* substrate-free ZrO2 film with a thickness of 8 cation layers, cut parallel to the (101) plane of the polar Pca21 crystal, P along c, 1 × (2 N for 3 O) on each face per 37 Å² cell, face signs from the as-cut P direction: one-shot HSE06 on r2SCAN+rVV10 orbitals and geometries (remark: not checked against measurements; the film left that phase as it relaxed, and what it became depends on the search; the k-mesh can miss a band edge) electron affinity (polarization's positive face) 1.09 eV, electron affinity (polarization's negative face) 1.08 eV, calculated band gap (counting any surface states) 4.8 eV
* substrate-free Hf0.5Zr0.5O2 film with a thickness of 8 cation layers, cut parallel to the (101) plane of the polar Pca21 crystal, polar axis c, Hf and Zr in alternate planes, with 1 × (O replaced by N on the positive face and H⁺ added on the negative face) per 37 Å² cell: one-shot HSE06 on r2SCAN+rVV10 orbitals and geometries (remark: not checked against measurements; sensitive to the arrangement of H; the k-mesh can miss a band edge) electron affinity (from the bulk band edge, polarization's positive face) 1.81 eV